When Y₂FeC in Immm (biaxial ε_∥ = +1%, (001) plane) is calculated with GGA-PBEsol, the longest distance from Fe to its first shell of neighbours is 1.834 Å and the strain normal to the (001) plane is -1.126 %.
When Fe2CoAl2Ga2 in Fmmm (-4.5% biaxial strain in the (001) plane) is calculated with r²SCAN, the longest distance from Fe to its first shell of neighbours is 2.451 Å and the strain normal to the (001) plane is 2.589 %.
We ran r²SCAN+D3(BJ) on C₄H₁₆Cl₄FeN₂ in P2₁/c (under an applied pressure of 2 GPa) and found that its longest distance from Fe to its first shell of neighbours is 2.310 Å and its change in volume is -12.12 %.
When monoclinic ferrocene (C₁₀H₁₀Fe) (under an applied pressure of 2 GPa) is calculated with r²SCAN+D3(BJ), the longest distance from Fe to its first shell of neighbours is 2.032 Å and the change in volume is -10.97 %.
When C₉Fe₃O₉Te₂ in P1̄ is calculated with r²SCAN+rVV10, the longest distance from Fe to its first shell of neighbours is 1.781 Å.
We ran GGA-PBEsol on Fe₅Ge₂ in Ibam (biaxial ε_∥ = -2%, (001) plane) and found that its longest distance from Fe to its first shell of neighbours is 2.792 Å and its strain normal to the (001) plane is 2.312 %.
When RuFeP₄ in P2/m (biaxial ε_∥ = +1%, (001) plane) is calculated with HSE, the longest distance from Fe to its first shell of neighbours is 2.265 Å and the strain normal to the (001) plane is -0.273 %.
We ran GGA-PBEsol on NaFeF₃ in Cmcm (-1% [010] uniaxial strain) and found that its longest distance from Fe to its first shell of neighbours is 2.087 Å and its mean transverse strain is 0.385 %.
We ran GGA-PBEsol on Fe₅Co₂Ni in Cmm2 (+2% [100] uniaxial strain) and found that its longest distance from Fe to its first shell of neighbours is 2.444 Å and its mean transverse strain is -0.883 %.
When Ce₂FeGe₄ in Amm2 (-1% [100] uniaxial strain) is calculated with GGA-PBEsol, the longest distance from Fe to its first shell of neighbours is 2.349 Å and the mean transverse strain is 0.253 %.
When Fe₅Co₂ in C2/m (+3% [010] uniaxial strain) is calculated with GGA-PBEsol, the longest distance from Fe to its first shell of neighbours is 2.444 Å and the mean transverse strain is -1.022 %.
We ran GGA-PBEsol on Fe₃Ni in Immm (under an applied pressure of 4 GPa) and found that its longest distance from Fe to its first shell of neighbours is 2.868 Å and its change in volume is -1.944 %.
We ran GGA-PBEsol on Fe₂Pd₃Pt₂Ni in Amm2 (-4.5% [010] uniaxial strain) and found that its longest distance from Fe to its first shell of neighbours is 2.685 Å and its mean transverse strain is 1.433 %.
We ran HSE06+D3 on FeNb2S6 in Cm (+1.6% uniaxial strain along [010]) and found that its longest distance from Fe to its first shell of neighbours is 2.311 Å and its mean transverse strain is -0.404 %.
We ran GGA-PBEsol on Fe₃B in Pnma (biaxial ε_∥ = -1%, (010) plane) and found that its longest distance from Fe to its first shell of neighbours is 2.092 Å and its strain normal to the (010) plane is 0.935 %.
We ran GGA-PBEsol on Fe₇Pt in Cmmm (biaxial ε_∥ = +2%, (010) plane) and found that its longest distance from Fe to its first shell of neighbours is 3.007 Å and its strain normal to the (010) plane is -1.512 %.
When C₅FeO₅ in C2/c (biaxial ε_∥ = +2%, (001) plane) is calculated with HSE06+D3, the longest distance from Fe to its first shell of neighbours is 1.800 Å and the strain normal to the (001) plane is -2.034 %.